Computed values

DFT-HSE06 gives ErNi₂ScO₅ (#2) an average volume per atom of 10.6 Å³ per atom.

DFT-r2SCAN gives Re₂C (#194) an average volume per atom of 11.5 Å³ per atom.